DFT results

ordered In$_{0.5}$Sc$_{0.5}$N (Pmc2$_1$), neutral In vacancy defect, pure-element reservoirs, 32-atom supercell
functional: DFT (PBEsol)
E$_f$: 6.80 eV

Sn6Ge3Si (Cm), neutral Sn vacancy (site 3 of 6), 30-atom cell, from the pure elements
functional: hybrid DFT (HSE06)
remark: doubtful: it includes the strain energy of another functional's geometry
E$_f$: 1.80 eV

ZnCuPt$_2$ (R-3m), neutral Zn vacancy defect, pure-element reservoirs, 36-atom supercell
functional: DFT (r2SCAN)
remark: doubtful
E$_f$: 0.92 eV

Pd$_3$Ca$_2$Sb$_4$ (I4/mmm), neutral Sb vacancy defect (next to 2 Pd), pure-element reservoirs, 36-atom supercell
functional: MACE-MPA-0 (machine-learned potential)
E$_f$: 0.91 eV

Al$_2$La$_3$I$_2$ (P-1), neutral Al on the I site (next to 5 La), pure-element reservoirs, 28-atom supercell
functional: r2SCAN+D3(BJ)
E$_f$: 4.26 eV

Hf4NbN4 (I4/m), neutral N interstitial, 36-atom cell, from the pure elements
functional: r2SCAN+SOC
remark: doubtful: it includes the strain energy of another functional's geometry
E$_f$: -2.60 eV

Al$_2$ZnPtY (I4mm), neutral Y vacancy defect, pure-element reservoirs, 25-atom supercell
functional: DFT (r2SCAN)
E$_f$: 4.11 eV

Cu$_2$NiSi (I-4m2), neutral Ni vacancy defect, pure-element reservoirs, 32-atom supercell
functional: PET-OMat-S (machine-learned potential)
E$_f$: 1.08 eV

Al$_5$GaSrBa$_4$ (P-6m2), neutral Al on the Ba site (14-fold site), pure-element reservoirs, 44-atom supercell
functional: r2SCAN+SOC
remark: doubtful: it includes the strain energy of another functional's geometry
E$_f$: 1.29 eV

Cu$_7$Ge (Fm-3m), neutral Cu vacancy defect (next to 12 Cu), 32-atom cell, Ge-rich growth conditions
functional: r2SCAN+SOC
E$_f$: 0.86 eV

V$_3$ScB$_8$ (P6/mmm), neutral Sc vacancy defect, pure-element reservoirs, 48-atom supercell
functional: PET-OMAD-S (machine-learned potential)
E$_f$: 4.36 eV

Fe$_4$Sc$_3$Ge$_2$Si$_2$ (Immm), neutral Sc vacancy defect (6-fold site), pure-element reservoirs, 33-atom supercell
functional: MACE-MPA-0 (machine-learned potential)
remark: not the ground state
E$_f$: 3.34 eV

NiRu$_6$Ta$_5$ (Immm), neutral Ni on the Ru site (next to 1 Ni, 5 Ru and 7 Ta), pure-element reservoirs, 24-atom supercell
functional: hybrid DFT (HSE06)
remark: doubtful: it includes the strain energy of another functional's geometry
E$_f$: 0.77 eV

Bi$_2$PrO$_4$I (P4/mmm), neutral O vacancy defect, pure-element reservoirs, 32-atom supercell
functional: DFT (r2SCAN)
remark: doubtful: it includes the strain energy of another functional's geometry
E$_f$: 4.07 eV

Pb$_7$S$_3$Se$_3$Te (P1), neutral Te on the Se site (site 3 of 3), pure-element reservoirs, 28-atom supercell
functional: DFT (r2SCAN)
E$_f$: 0.55 eV

Zn$_3$S$_2$Se (I-4m2), neutral S on the Se site, pure-element reservoirs, 30-atom supercell
functional: hybrid DFT (HSE06)
E$_f$: -0.23 eV

Al$_2$CuAgTi$_2$ (Amm2), neutral Ag on the Ti site (next to 3 Ag, 5 Al, 4 Cu and 4 Ti), pure-element reservoirs, 36-atom supercell
functional: DFT (r2SCAN)
E$_f$: 0.97 eV

Mo$_2$W$_4$VTa (P-4m2), neutral Ta on the vanadium site, pure-element reservoirs, 32-atom supercell
functional: DFT (r2SCAN)
E$_f$: -0.06 eV

ordered BeSe$_{0.5}$Te$_{0.5}$ (P-4m2), neutral O interstitial defect, pure-element reservoirs, 32-atom supercell
functional: DFT (r2SCAN)
E$_f$: -0.91 eV

YPd3Au4 (C2/m), neutral Y-on-Pd antisite (next to 8 Au and 4 Pd), 32-atom cell, from the pure elements
functional: hybrid DFT (HSE06)
remark: doubtful: it includes the strain energy of another functional's geometry
E$_f$: -2.54 eV

CuPdLaCa (F-43m), neutral Cu on the Pd site, pure-element reservoirs, 32-atom supercell
functional: hybrid DFT (HSE06)
remark: doubtful: it includes the strain energy of another functional's geometry
E$_f$: 1.47 eV

AlCu$_2$Pt$_4$Ru (P4/mmm), neutral Cu vacancy defect (next to 4 Al and 8 Pt), pure-element reservoirs, 32-atom supercell
functional: DFT (PBEsol)
E$_f$: 0.93 eV

ordered PtSe$_{1.2}$Te$_{0.8}$ (P-1), neutral Pt on the Te site (site 1 of 2), pure-element reservoirs, 30-atom supercell
functional: optB88-vdW
remark: doubtful: it includes the strain energy of another functional's geometry
E$_f$: 0.84 eV

SnCdPb$_3$S$_5$ (Cm), neutral H interstitial defect, pure-element reservoirs, 30-atom supercell
functional: WC
remark: doubtful: it includes the strain energy of another functional's geometry
E$_f$: 1.09 eV